Simulation summary

At the r²SCAN + spin-orbit coupling level, CrRu4Al3 [P4/mmm] shows a magnetic anisotropy constant of 1.36 MJ/m³ and a magnetic anisotropy energy of 0.90 meV per magnetic atom.
According to r²SCAN + spin-orbit coupling, Ti2CoPdCu2Al2 [P-4m2] has a magnetic anisotropy constant of 0.011 MJ/m³ and a magnetic anisotropy energy of 0.0075 meV per magnetic atom.
According to r²SCAN + spin-orbit coupling, Sc2VInN [P4/mmm] has a magnetic anisotropy constant of -0.16 MJ/m³ and a magnetic anisotropy energy of -0.084 meV per magnetic atom.
At the r²SCAN + spin-orbit coupling level, Nb2FePd9 [P4/mmm] shows a magnetic anisotropy constant of 0.28 MJ/m³ and a magnetic anisotropy energy of 0.32 meV per magnetic atom.